Simulation summary

V_O with added H near the a-SiO<sub>2</sub>/a-InGaZnO<sub>4</sub> interface (model 2), z = 6.4 Å into amorphous InGaZnO<sub>4</sub>, with z = 0 at interface 2
functional: r2SCAN meta-GGA
remark: one site in one model; includes a wider rearrangement of the stack; a lower structure may be missing; the passivant doesn't stay bonded at the defect; not checked against measurements
energy change on passivation, atoms exchanged with H<sub>2</sub> molecules, Fermi level at midgap of amorphous InGaZnO<sub>4</sub> (negative if exothermic): -1.24 eV

Al on Zn's site with added H near the interface of amorphous Al2O3 on amorphous InGaZn4O7, 2.3 Å into the amorphous InGaZn4O7 from interface 1
functional: r2SCAN meta-GGA
remark: one site in one model; not checked against measurements
energy change on passivation, atoms exchanged with H<sub>2</sub> molecules, Fermi level at midgap of amorphous InGaZn<sub>4</sub>O<sub>7</sub> (negative if exothermic): -1.17 eV

oxygen-vacancy–hydrogen complex near the interface of an amorphous Al<sub>2</sub>O<sub>3</sub> film on amorphous InGaZnO<sub>4</sub>, z = 0.2 Å into amorphous InGaZnO<sub>4</sub>, with z = 0 at interface 1
functional: HSE06 hybrid DFT
remark: one site in one model; a lower structure may be missing; the passivant doesn't stay bonded at the defect; its depth differs with its charge; not checked against measurements
energy change on passivation, atoms exchanged with H<sub>2</sub> molecules, Fermi level at midgap of amorphous InGaZnO<sub>4</sub> (negative if exothermic): -1.81 eV

near-interfacial Al-on-In defect (H added) in Al<sub>2</sub>O<sub>3</sub> (amorphous) on In<sub>2</sub>O<sub>3</sub>(001) (bixbyite), at a depth of 3.7 Å from interface 1 in bixbyite In<sub>2</sub>O<sub>3</sub>
functional: r2SCAN meta-GGA
remark: one site in one model; not checked against measurements
ΔE<sub>pass</sub> (vs. molecular H<sub>2</sub>, E<sub>F</sub> at bixbyite In<sub>2</sub>O<sub>3</sub> midgap, negative if exothermic): -1.28 eV

oxygen-vacancy–hydrogen complex near the interface of an amorphous HfO<sub>2</sub> film on amorphous InGa<sub>3</sub>Zn<sub>2</sub>O<sub>8</sub>, z = 2.5 Å into amorphous InGa<sub>3</sub>Zn<sub>2</sub>O<sub>8</sub>, with z = 0 at interface 1
functional: HISS
remark: one site in one model; includes a wider rearrangement of the stack; a lower structure may be missing; the passivant doesn't stay bonded at the defect; not checked against measurements
energy change on passivation, atoms exchanged with H<sub>2</sub> molecules, Fermi level at midgap of amorphous InGa<sub>3</sub>Zn<sub>2</sub>O<sub>8</sub> (negative if exothermic): -2.63 eV

an O vacancy with added H near the interface of SiO2 on Si(001) (model 2), 0.8 Å into the Si from interface 1
functional: r2SCAN meta-GGA
remark: one site in one model; the passivant doesn't stay bonded at the defect; includes a wider rearrangement of the stack; not checked against measurements
defect passivation energy with chemical potentials set by H<sub>2</sub> molecules (Fermi energy at Si midgap, negative if exothermic): 0.48 eV

defect complex V_O + 2 H near the heterointerface of an amorphous HfO<sub>2</sub> film on amorphous In<sub>3</sub>GaZn<sub>2</sub>O<sub>8</sub>, z = 2.9 Å into amorphous In<sub>3</sub>GaZn<sub>2</sub>O<sub>8</sub>, with z = 0 at interface 1
functional: HSE06 hybrid DFT
remark: one site in one model; includes a wider rearrangement of the stack; a lower structure may be missing; the passivant doesn't stay bonded at the defect; not checked against measurements
energy change on passivation, atoms exchanged with H<sub>2</sub> molecules, Fermi level at midgap of amorphous In<sub>3</sub>GaZn<sub>2</sub>O<sub>8</sub> (negative if exothermic): -2.32 eV

C dangling bond (backed by three Si) with added H near the interface of nitrided SiO2 on the polar faces of 4H-SiC, 1.0 Å into the 4H-SiC from interface 2, the C face, (000-1), of 4H-SiC against nitrided SiO2
functional: r2SCAN meta-GGA
remark: one site in one model; a lower structure may be missing; the same calculation in HSE06 missed its lab check
passivation energy (negative if exothermic) relative to molecular H<sub>2</sub>, for E<sub>F</sub> at the 4H-SiC mid-gap: -1.94 eV